{"formula": "Sc3As2", "sg": "Pnma, no. 62", "case": "neutral vacant arsenic site (Va_As) (7-fold site), 40-atom host supercell, As-rich regime", "xc": "PET-OMat-S (machine-learned potential)", "E_form [eV]": 3.97}
{"formula": "CsRbCd2P2", "sg": "P-3m1", "case": "neutral Rb vacancy, 24-atom cell, from the pure elements", "xc": "HSE06", "remark": "doubtful: it includes the strain energy of another functional's geometry", "E_form [eV]": 2.18}
{"formula": "InKCs2Br4", "sg": "P2/m, no. 10", "case": "neutral cesium antisite on the potassium site (Cs_K), 32 atoms per supercell, pure elements as reference", "xc": "vdW-DF-cx", "remark": "doubtful: it includes the strain energy of another functional's geometry", "E_form [eV]": -0.14}
{"formula": "Zn4HfSnO8", "sg": "P2/m", "case": "neutral O interstitial, 28-atom cell, from the pure elements", "xc": "LDA", "remark": "doubtful: it includes the strain energy of another functional's geometry", "E_form [eV]": 0.64}
{"formula": "Al2Ga3In3N8", "sg": "Pm, no. 6", "case": "neutral indium antisite on the gallium site (In_Ga) (site 3 of 3), 32 atoms per supercell, pure elements as reference", "xc": "HSE06", "remark": "doubtful: it includes the strain energy of another functional's geometry", "E_form [eV]": 1.28}
{"formula": "Pt4S3Te5", "sg": "P3m1, no. 156", "case": "neutral vacant platinum site (Va_Pt) (site 4 of 4), 36 atoms per supercell, pure elements as reference", "xc": "PET-OMat-S (machine-learned potential)", "remark": "doubtful: it includes the strain energy of another functional's geometry", "E_form [eV]": 2.96}
{"formula": "FeBaS2O8", "sg": "P-3, no. 147", "case": "neutral native iron interstitial (Fe_i), 36 atoms per supercell, pure elements as reference", "xc": "r2SCAN", "E_form [eV]": 2.61}
{"formula": "Bi3SbSe3Te3", "sg": "Cm, no. 8", "case": "neutral fluorine interstitial (F_i), 30 atoms per supercell, pure elements as reference", "xc": "rVV10", "E_form [eV]": -1.93}
{"formula": "Au4Sc", "sg": "C2/m, no. 12", "case": "neutral vacant scandium site (Va_Sc), 30-atom host supercell, Sc-rich regime", "xc": "r2SCAN", "E_form [eV]": 3.67}
{"formula": "Pt2WGe3", "sg": "Pmc21, no. 26", "case": "neutral native germanium interstitial (Ge_i), 24 atoms per supercell, pure elements as reference", "xc": "HSE06", "remark": "doubtful: it includes the strain energy of another functional's geometry", "E_form [eV]": 5.03}
{"formula": "AgSr2LiO4", "sg": "P4/mmm, no. 123", "case": "neutral vacant silver site (Va_Ag), 32 atoms per supercell, pure elements as reference", "xc": "PBEsol", "E_form [eV]": 3.95}
{"formula": "Sn3GeO5", "sg": "P21", "case": "neutral Sn vacancy (site 3 of 3), 36-atom cell, from the pure elements", "xc": "vdW-DF2", "E_form [eV]": 2.98}
{"formula": "Ga3In5As5Sb3", "sg": "Cm, no. 8", "case": "neutral native indium interstitial (In_i), 48 atoms per supercell, pure elements as reference", "xc": "r²SCAN+SOC", "remark": "doubtful: it includes the strain energy of another functional's geometry", "E_form [eV]": 2.17}
{"formula": "SnSrS2F", "sg": "P4/nmm, no. 129", "case": "neutral sulfur antisite on the tin site (S_Sn), 40 atoms per supercell, pure elements as reference", "xc": "PBEsol", "remark": "doubtful", "E_form [eV]": 1.66}
{"formula": "Li3BaNb4O12", "sg": "Im-3", "case": "neutral O vacancy, 40-atom cell, from the pure elements", "xc": "PBEsol", "E_form [eV]": 6.02}
{"formula": "Al2In2N3P", "sg": "Pm, no. 6", "case": "neutral indium antisite on the phosphorus site (In_P) (next to 2 Al and 2 In), 32 atoms per supercell, pure elements as reference", "xc": "OFR2", "remark": "doubtful: it includes the strain energy of another functional's geometry", "E_form [eV]": 2.43}